First-principles data

According to harmonic transition-state theory on rev-vdW-DF2, the reaction CCHCHCC* → CCHCHC* + C* on Rh(211) (remark: this method missed its lab check on barriers) has a log10 of the rate constant of the forward reaction in s⁻¹ at 200 °C of -0.2, a log10 of the rate constant of the forward reaction in s⁻¹ at 300 °C of 2.2, a log10 of the rate constant of the forward reaction in s⁻¹ at 400 °C of 3.9 and a log10 of the reverse rate constant in s⁻¹ at 300 °C, per site at unit coverages of -0.7. At the HSE06 on r2SCAN+rVV10 geometries level, an m-HfO2 (110) slab in vacuum (P21/c, 8 cation layers) (under -3% biaxial strain, clean surfaces) (remark: this method missed its lab check; the k-mesh can miss a band edge) shows an E_vac − E_VBM(bulk) averaged over both surfaces of 7.13 eV. At the RPBE//rev-vdW-DF2 level, the elementary step SiH2* + * → SiH* + H* on Ru(10-11) shows an E_a from the adsorbed reactant of 0.05 eV. According to r²SCAN, Ta at the Al position (Ta_Al) in YAG (yttrium aluminum garnet) (space group Ia-3d, cubic) (substitutional site 16a, coordination number 6 with O ligands, mean bond length at the site 1.92 Å) (remark: this charge state isn't settled) has a Bader charge of the Ta atom in charge state 0 of 2.27 e. According to HSE06, Os on Ga's site in InGaZnO4 (space group P2/m) (Ga and Zn ordered in rows, charge +2, spin 1/2, about Cs symmetry, nucleus: O with 1 Ga at 1.93 Å, 2 Zn at 2.05 Å and 1 Os at 2.06 Å, 2.06 Å from the atom with the most spin) has a ¹⁷O A-tensor eigenvalue of smallest magnitude of -4.96 MHz, an intermediate-magnitude principal value of the ¹⁷O hyperfine tensor of 5.06 MHz, a ¹⁷O A-tensor eigenvalue of largest magnitude of 6.78 MHz and a core spin-polarisation contribution to A_iso(¹⁷O) of 1.36 MHz. According to optB88-vdW//rev-vdW-DF2, the reaction C2* → 2 C* on Si/Ti-terminated C54-TiSi2(131) (axes a < b < c) (remark: the same calculation in rev-vdW-DF2 missed its lab check; the saddle has no imaginary mode on a rigid slab; the surface itself rearranges; a much lower path may exist) has an E_a from the adsorbed reactant of 1.49 eV. At the PBE0-D3(BJ)//ωB97X-D3(BJ) level, gaseous Cd(OH)2 (name: dihydroxocadmium) (remark: not checked against measurements) shows a vertical ionisation energy (VIE) of 10.34 eV, an adiabatic IE of 10.19 eV, a vertical electron affinity of 0.23 eV, an adiabatic electron affinity (AEA) of 0.69 eV and a vertical detachment energy of the anion of 1.57 eV. According to r²SCAN, an N dangling bond (backed by two Si) with added H near the interface of SiO2 on Si3N4 (within non-crystalline Si3N4, 6.0 Å from interface no. 2) (remark: one site in one model; a lower structure may be missing; not checked against measurements) has a passivation reaction energy at the midgap Fermi level of amorphous Si3N4, chemical potential set by H2 molecules (negative if exothermic) of -1.52 eV.